Computed values

- RhIn$_{2}$ (Fm$\bar{3}$m): LDA (remark: doubtful: it includes the strain energy of another functional's geometry) relative energy E$_{rel}$ (reference: I4/mcm structure) 43.68 meV atom⁻¹
- fluorite-type Al2Cu (Fm-3m): r2SCAN+rVV10 (remark: doubtful: it includes the strain energy of another functional's geometry) relative energy E$_{rel}$ (reference: I4/mcm structure) -37.07 meV atom⁻¹
- CoGe$_{2}$ (Fm$\bar{3}$m): mBEEF (remark: doubtful: it includes the strain energy of another functional's geometry) relative energy E$_{rel}$ (reference: I4/mcm structure) -67.41 meV atom⁻¹
- SrNbO$_{3}$ (P4/mbm): SevenNet-0 (machine-learned potential) relative energy E$_{rel}$ (reference: I4/mcm structure) 1.11 meV atom⁻¹